DFT results

* V_O near the SiO₂/GaN(11̄00) interface, interface 2, depth 4.3 Å into a-SiO₂, 2 silicon neighbors: TASK (remark: one site in one model; a metastable level in HSE06; the same calculation in HSE06 missed its lab check) E_t − E_v (+1/0), GaN 1.78 eV
* ZnF₂ surface with (110) orientation, reaction Zn* + F* + C2H6(g) → Zn(C2H5)* + HF(g) at a top Zn atom (originally bonded to 5 F), 1.65 nm² surface cell: r2SCAN+rVV10 (remark: not checked against measurements; a state may be metastable) ΔE of ligand uptake 2.14 eV
* amorphous InGaZnO4 of low density (5.53 g/cm³), O atom (bonded to 1 In, 1 Ga and 2 Zn; 2.71 Å from the defect) at an O vacancy holding one H (charge +1; as H on metal; the missing O was bonded to 1 In and 2 Ga; nearest metals Ga at 1.7 Å, In at 2.2 Å, Ga at 2.5 Å, Zn at 3.0 Å and Ga at 3.5 Å): DFT (r2SCAN) (remark: such values missed their lab check; a learned potential made the glass) oxygen-17 quadrupolar coupling C_Q 1.26 MHz, asymmetry parameter η of the electric field gradient tensor 0.62
* the aqueous cleavage of the Si-H bond of Si(GeH3)2F-H (a cluster model of SiGe) by HF2⁻, 3 further explicit waters, etchant at 1 mol/L, associative path: LC-ωPBE-D3(BJ)/SMD//B3LYP-D4 (remark: this method missed its lab check; no saddle was found, so a constrained structure stands in for it) G_rel of the Si–F bond-forming, H-transfer transition state TS1 (25 °C, zero at separated reactants) 29.0 kJ mol⁻¹
* amorphous In-Ga oxide (In:Ga = 1:1), In atom (bonded to 4 O; 3.15 Å from the defect) at an O vacancy (charge 0; the missing O was bonded to 3 In and 1 Ga; nearest metals Ga at 1.7 Å, In at 2.0 Å, In at 2.5 Å, In at 2.7 Å and In at 3.2 Å): DFT (r2SCAN) (remark: not checked against measurements; a learned potential made the glass; it may ionize in a larger cell; with the core hole its sign may differ) initial-state In 1s core-level binding energy shift relative to the In average in the defect-free film 0.27 eV, In 1s binding energy shift in the initial-state approximation, relative to the same atom without the defect 0.04 eV
* substitutional Ga at the Ti site 4.0 Å below the Al-terminated Al₃Ti(110) surface: BEEF-vdW on rescaled rev-vdW-DF2 geometries (remark: the same calculation in rev-vdW-DF2 missed its lab check on pure metals) energy change on replacing one titanium atom with gallium drawn from gaseous GaH₃ less 3/2 H₂, the removed atom going to solid titanium 0.49 eV
* GaN in P6₃mc, No. 186, Ti replacing Ga at an edge-type threading dislocation with an a-type Burgers vector, Burgers vector 1/3⟨11-20⟩, line along [0001], glide plane (1-100), core structure: 5/7 ring, one defect per 10.4 Å of line: DFT (r2SCAN) shortest interatomic distance to Ti at the core in charge state +1 1.78 Å, Löwdin charge on Ti at the dislocation core in charge state +1 1.28 e, distance from the dislocation core center to the most stable site, q = +1 2.7 Å, excess Voronoi cell volume in the defect-free core at its preferred segregation site (charge state +1) 4.9 %
* single Cu adatom on the Co_0.75Al_0.25 top layer of Co(0001): RPBE (remark: the added element's arrangement is assumed) shortest distance to an Co atom at the transition state of the lowest-barrier hop 2.31 Å, adatom height at the transition state of the easiest hop, relative to the clean surface's outermost atom 1.75 Å, q_Bader(TS), lowest-barrier hop -0.19 e, adatom local spin magnetic moment, magnitude, by Hirshfeld analysis at the saddle of the minimum-barrier hop 0.01 μB
* gas-phase reaction RuCl4 → RuCl3 + Cl: a collision-limit estimate on r2SCAN-D4//PBE0-D3(BJ) (remark: not checked against measurements; a ground state's spin is unsure) log₁₀ of the upper-bound high-pressure-limit rate coefficient in s⁻¹ at 200 °C -10.0, log₁₀ of the upper-bound high-pressure-limit rate coefficient in s⁻¹ at 300 °C -5.1, log₁₀ of the upper-bound high-pressure-limit rate coefficient in s⁻¹ at 400 °C -1.7
* SiO₂ (amorphous, Si:OH = 6:1, model formula Si₃₆O₇₅H₆), one triplet O2 molecule, most stable site in a single supercell, center 2.9 Å from the nearest unperturbed host atom, shortest guest–host distance d(O–H) = 2.89 Å: r2SCAN on r2SCAN+rVV10 geometries (remark: not checked against measurements; the glass is a bond-switching model; the search can miss sites where the gas takes an electron or reacts) solution energy E_sol (gas-phase reference, negative = bound) -0.09 eV
* rhombohedral-stacked MoSe₂ bilayer in the AbA BcB configuration, out-of-plane pressure of 8 GPa, stacking labeled bottom to top, anions in uppercase: HSE06 on r2SCAN+rVV10 geometries (remark: not checked against measurements) E_v(Γ) vs. top-surface vacuum level -5.082 eV, VBM weight on layer 1 from the bottom 46 %, VBM weight on layer 2 from the bottom 54 %, CBM at K vs. vacuum (top surface) -4.033 eV, contribution of layer 1 from the bottom to the conduction band minimum 100 %, contribution of layer 2 from the bottom to the conduction band minimum 0.00 %
* acid dissociation [Ru(C₅H₇O₂)(H₂O)₄]²⁺ ⇌ [Ru(C₅H₇O₂)(OH)(H₂O)₃]⁺ + H⁺ in water, ligand, in any protonation state: acetylacetonate: r2SCAN-D4/SMD//B3LYP-D4 with 12 explicit outer waters (remark: the same calculation in ωB97M-V/SMD missed its lab check; the method's mean absolute error on like measurements is 2.6 log units) negative base-10 logarithm of the acid dissociation constant at 25 °C -0.6
* single F-for-Ni substitution in the outermost atomic layer of the Ni-terminated (100) facet of δ-Ni₂Si, lattice parameters b < a < c, F moves off the lattice site on relaxation: r2SCAN+rVV10 on rescaled rev-vdW-DF2 geometries (remark: the same calculation in rev-vdW-DF2 missed its lab check on pure metals) segregation energy relative to the equivalent site 4.4 Å below the surface (negative if this site is favored) -4.13 eV
* sapphire (Al₂O₃), Al-site Pd, spin magnetic moments of 0 and 1 μB in charge states +1 and 0, respectively: HISS (remark: such values missed their lab check) emission FWHM at 0 K for hole capture in charge state 0 0.75 eV
* Ir(111)-(2×2)-O (θ = 1/4, fcc sites), Cl atom (bonded to 3 Ir of the surface) of reacted ClF3 (split into Cl (on Ir) and 3 × F (on Ir)), coverage = 0.98/nm2: PBEsol ΔSCF on r2SCAN+rVV10 geometries (remark: not checked against measurements; other products may be lower) Cl 2p3/2 CLS relative to Cl coordinated to 3 F in an isolated ClF₃ molecule, with the pre-adsorption surface work function added -8.63 eV
* Ge in Fd3̄m, No. 227, under uniaxial tension along [111], all other stress components relaxed: RPBE (remark: not checked against measurements) engineering strain corresponding to the ideal tensile strength 17.5 %
* an adlayer of atomic Zn on W(110), 1.14 nm² cell: rev-vdW-DF2 (remark: at best metastable in rev-vdW-DF2; lies above a mixture of thinner and denser layers in rev-vdW-DF2) φ (coverage 14.9 nm⁻²) 4.51 eV, average Bader charge per adsorbate at a coverage of 14.9 nm⁻² -0.04 e
* complex of one oxygen vacancy and 2 hydrogen atoms near the a-HfO₂/a-InGaZn₄O₇ interface, within non-crystalline InGaZn₄O₇, 0.9 Å from interface no. 2: hybrid DFT (HSE06) (remark: one site in one model; the passivant doesn't stay bonded at the defect) total spin magnetization in charge state +4 0.00 μB
* β-Ga2O3 in C2/m, Co on Ga's site, octahedral Ga site, neutral, averaged over directions: PBEsol (partly with r2SCAN force constants) + T-matrix and Boltzmann transport (remark: the same calculation in r2SCAN missed its lab check) defect density threshold for 10% suppression of κ_ph at T = 300 K 2.7e+20 per cm³
* V_O + S near the interface of a-Al₂O₃ on a-InGaZnO₄, within non-crystalline Al₂O₃, 5.1 Å from interface no. 1: hybrid DFT (HSE06) (remark: one site in one model) total spin magnetization in charge state +3 1 μB, minimum bond length at the S atom (S–O bond), charge state +3 1.559 Å, IAO charge on the sulfur atom (q = +3) 0.61 e, peak single-atom spin from Hirshfeld population analysis, on S, in the +3 charge state 0.61 μB
* ScSi in Cmcm, No. 63, Si lattice sites left vacant at random, 12% of Si sites, equivalent to 6.2 per 100 total lattice sites: DFT-PBEsol typical Si–Si nearest-neighbor distance 2.42 Å, typical d_NN(Si→Sc) 2.72 Å, typical Sc–Sc nearest-neighbor distance 3.28 Å
* a-Si₃N₄ with 4.3 NH₂/nm² and 4.3 NH/nm², (ethylcyclopentadienyl)(pyrrolyl)ruthenium adsorbed on a full inhibitor layer of acetic acid (bound by AcOH + NH2* → C2H3O2* + NH3; 4.3 per nm²), less one molecule per cell,, 1.16 nm² supercell: transition-state theory on optB88-vdW//r2SCAN+rVV10 (remark: not checked against measurements; one patch of a glass that a learned potential made; the slab has a lower form; with estimated vibrations) Arrhenius desorption activation energy of the intact molecule at 250 °C 1.13 eV, log10 of the molecular desorption rate constant in s⁻¹ at 150 °C 4.5, log10 of the molecular desorption rate constant in s⁻¹ at 250 °C 7.1, log10 of the molecular desorption rate constant in s⁻¹ at 350 °C 8.8
* OsAl in Pm3̄m, No. 221, hydrogen trapped by the aluminum vacancy, H coordinated by 1 Os and 3 Al, one Os displaced from its own site onto the Al sublattice, vacancy formation energy included, H referenced to H₂ gas and removed Al to elemental Al: DFT (r2SCAN) (remark: not checked against measurements) dissolution energy neglecting zero-point vibrations 2.91 eV, ZPE-corrected solution energy 2.98 eV
* gaseous Mg(OMe)⁺, singlet, cation of: methoxomagnesium: ωB97X-D3(BJ) d(Mg–O) 1.698 Å
* zincite (ZnO), Zn-site Au: DFT (r2SCAN) net atomic charge of Au from Bader analysis, defect charge state +1 0.86 e, net atomic charge of Au from Bader analysis, defect charge state 0 0.65 e, net atomic charge of Au from Bader analysis, defect charge state -1 0.38 e
* amorphous In-Ga-Zn oxide (In:Ga:Zn = 2:2:1), O atom (bonded to 1 In and 2 Ga; to 2 In and 2 Ga without the defect; 3.77 Å from the defect) at interstitial H (charge +1; as a hydroxyl; nearest metals Ga at 2.3 Å, Zn at 2.6 Å, Ga at 2.9 Å, In at 3.1 Å and Ga at 3.2 Å): HSE06 on r2SCAN geometries (remark: such values missed their lab check; a learned potential made the glass; includes a lasting rearrangement of the glass) oxygen-17 quadrupolar coupling C_Q 4.30 MHz
* MgO in Fm3̄m, No. 225, Mg vacancy paired with the O vacancy, charge +1, spin 1/2, about C4v symmetry, nucleus: Mg with 6 O at 2.06 to 2.15 Å, 2.15 Å from the atom with the most spin, mean of 4 alike: hybrid DFT (HSE06) (remark: the isotropic part lacks core polarization) isotropic HFCC of magnesium-25 2.08 MHz, dipolar hyperfine constant b(²⁵Mg) with A∥ = a + 2b -0.24 MHz
* dissociation of adsorbed SiH₂N(CH₃)₂ into adsorbed N(CH₃)₂ and SiH₂ on the Si-terminated CoSi₂(111) surface: RPBE//rev-vdW-DF2 transition-state energy relative to the adsorbed reactant 0.76 eV
* low quartz (SiO₂), O-site P: G0W0 from r2SCAN + r2SCAN relaxation energies (remark: a charge may not be stable; the host's gap may be too narrow; not converged with the cell's size; not checked against measurements) (+/0) level relative to the valence band maximum 3.29 eV
* Rh/TiN/Rh trilayer of fcc Rh(111) and rock-salt TiN(001), the TiN being 4 atomic planes thick, stacking sequence from the bottom, 16:11:16 surface-cell match, coherency strain at most 1.6%, relative azimuthal rotation of close-packed rows between neighbours 4° then 4°, twin relationship between the leads: DFT (r2SCAN) (remark: an idealized interface) interlayer spacing between the lower Rh and the TiN 2.26 Å, shortest Rh-N contact at the bottom TiN-on-Rh interface 2.20 Å, shortest Rh-Ti contact at the bottom TiN-on-Rh interface 2.39 Å
* CH-precovered Rh(111) (4.0 CH per nm²) with adsorbed CH₂CH, surface cell area 1.01 nm²: rev-vdW-DF2 shortest C–Rh bond length between adsorbate and surface 2.06 Å, r(C–H) within the adsorbate 1.10 Å, length of the C–C bond in the adsorbed state 1.46 Å
* [Cu(H₂O)₄]⁺(aq) + C₄H₅NO₄²⁻(aq) ⇌ [Cu(C₄H₅NO₄)(H₂O)]⁻(aq) + 3 H₂O, ligand, in any protonation state: L-aspartate: DLPNO-CCSD(T)/CBS//B3LYP-D4 plus ωB97M-V/SMD solvation with no outer waters (remark: the same calculation in ωB97M-V/SMD missed its lab check; the method's mean absolute error on like measurements is 9.5 log units) common logarithm of the equilibrium binding constant at 25 °C 16.0